Compound	System	Theory	Remark	Result
initially bare m-HfO$_{2}$($\bar{1}$11) after adsorption of 3.1 HCl/nm²	reaction HCl(g) → HCl(surface, split or whole), lateral cell area of 1.31 nm²	rev-vdW-DF2//r2SCAN+rVV10	not checked against measurements; a rebuilt layer, which a real surface needn't reach	mean reaction energy (from zero up to this coverage) -1.72 eV; mean reaction energy (from 1.5 per nm² up to this coverage) -1.54 eV
initially bare Si(100), with buckled dimers (p(2×2)), after adsorbing 3.4 H per nm²	reaction H(g) → H(surface), 1.18 nm² cell	rev-vdW-DF2//r2SCAN+rVV10	r2SCAN+rVV10 missed its lab check on metals	mean reaction energy (from zero up to this coverage) -3.36 eV
fluorinated wurtzite-phase ZnO(10$\bar{1}$0) in a rearranged configuration carrying F, with O atoms replaced at an areal density of 4.5 nm⁻², each by 2 F	reaction O(surface) + 2 HF(g) → 2 F(surface) + H2O(g), lateral cell area of 1.34 nm²	HSE06//r2SCAN+rVV10	not checked against measurements; a rebuilt layer, which a real surface needn't reach	mean reaction energy (from zero up to this coverage) -1.12 eV; mean reaction energy (from 3.0 per nm² up to this coverage) -0.90 eV
Al(110) surface carrying 1.1 adsorbed nitrogen atoms per nm², with no termination before adsorption	reaction N(g) → N(surface), lateral cell area of 0.90 nm²	RPBE//r2SCAN+rVV10	r2SCAN+rVV10 missed its lab check	mean reaction energy (from zero up to this coverage) -5.75 eV
Ag(100) surface carrying 3.0 adsorbed bromine atoms per nm², with no termination before adsorption	reaction 1/2 Br2(g) → Br(surface), lateral cell area of 1.33 nm²	r2SCAN+rVV10	this method missed its lab check	mean reaction energy (from zero up to this coverage) -2.11 eV; mean reaction energy (from 0.8 per nm² up to this coverage) -2.12 eV
fluorine-covered MgO(111) starting from 13.1 bridge-bonded F per nm², after 3.3 substitutions per nm² of one O by 2 F	reaction O(surface) + F2(g) → 2 F(surface) + 1/2 O2(g), lateral cell area of 0.92 nm²	RPBE//r2SCAN+rVV10	not checked against measurements; a rebuilt layer, which a real surface needn't reach	mean reaction energy (from zero up to this coverage) -4.43 eV
initially bare W(110), after adsorbing 10.6 F per nm²	reaction 1/2 F2(g) → F(surface), 0.85 nm² cell	r2SCAN+rVV10	this method missed its lab check	mean reaction energy (from zero up to this coverage) -4.20 eV; mean reaction energy (from 7.1 per nm² up to this coverage) -4.17 eV
Cl-substituted β-Si$_{3}$N$_{4}$(10$\bar{1}$0) (1.5 N nm⁻² removed from the bare surface, 3 Cl added per N removed)	reaction N(surface) + 3/2 Cl2(g) → 3 Cl(surface) + 1/2 N2(g), lateral cell area of 1.32 nm²	HSE06//r2SCAN+rVV10	not checked against measurements; a rebuilt layer, which a real surface needn't reach	mean reaction energy (from zero up to this coverage) -7.24 eV
initially bare RuAl(110), after adsorbing 23.9 F per nm²	reaction F(g) → F(surface), 1.00 nm² cell	r2SCAN+rVV10	this method missed its lab check; a rebuilt layer, which a real surface needn't reach; r2SCAN+rVV10's magnetism here may be an artefact	mean reaction energy (from zero up to this coverage) -5.11 eV
α-cristobalite SiO$_{2}$(101) with a single-silanol density of 4.9 nm⁻², after 2.5 nm⁻² of OH were swapped for Cl	reaction OH(surface) + 1/2 Cl2(g) → Cl(surface) + 1/2 O2(g) + 1/2 H2(g), lateral cell area of 1.63 nm²	r2SCAN+rVV10	not checked against measurements	mean reaction energy (from zero up to this coverage) 1.71 eV
mixed H/I-terminated Ge(111), made from the one-H-per-top-Ge-atom surface by replacing 4.8 H per nm² with I	reaction H(surface) + 1/2 I2(g) → I(surface) + 1/2 H2(g), lateral cell area of 1.25 nm²	HSE06//r2SCAN+rVV10	r2SCAN+rVV10 missed its lab check on metals	mean reaction energy (from zero up to this coverage) -0.73 eV
initially bare (110)-oriented rutile TiO$_{2}$ after replacement of 7.8 × 10¹⁴ O atoms/cm² with 2 Cl per atom removed	reaction O(surface) + 2 HCl(g) → 2 Cl(surface) + H2O(g), lateral cell area of 1.15 nm²	HSE06//r2SCAN+rVV10	not checked against measurements; a rebuilt layer, which a real surface needn't reach; sensitive to the slab's thickness	mean reaction energy (from zero up to this coverage) 0.02 eV; mean reaction energy (from 5.2 per nm² up to this coverage) 0.78 eV
hydroxylated α-Al$_{2}$O$_{3}$(0001) with 15.3 × 10¹⁴ bridging OH cm⁻² and 0.7 × 10¹⁴ adsorbed HCl cm⁻²	reaction HCl(g) → HCl(surface, split or whole), lateral cell area of 1.37 nm²	r2SCAN+rVV10	not checked against measurements	mean reaction energy (from zero up to this coverage) -1.04 eV
Si0.5Ge0.5(100)-(2×1), with one H on each dimer atom, after adsorbing 2.4 HCl per nm²	reaction HCl(g) → HCl(surface, split or whole), 1.23 nm² cell	RPA@PBEsol//r2SCAN+rVV10	r2SCAN+rVV10 missed its lab check on metals; a rebuilt layer, which a real surface needn't reach; one random arrangement of the alloy	mean reaction energy (from zero up to this coverage) -0.74 eV
Mo(110) surface carrying 14.3 adsorbed sulfur atoms per nm², with no termination before adsorption	reaction S(g) → S(surface), lateral cell area of 0.84 nm²	RPBE//r2SCAN+rVV10	r2SCAN+rVV10 missed its lab check; a rebuilt layer, which a real surface needn't reach	mean reaction energy (from zero up to this coverage) -4.38 eV
initially bare AlN(10-10), after replacing 3.2 N per nm² by 3 Br each	reaction N(surface) + 3 HBr(g) → 3 Br(surface) + NH3(g), 0.93 nm² cell	HSE06//r2SCAN+rVV10	not checked against measurements; a rebuilt layer, which a real surface needn't reach	mean reaction energy (from zero up to this coverage) -3.36 eV; mean reaction energy (from 2.2 per nm² up to this coverage) -1.36 eV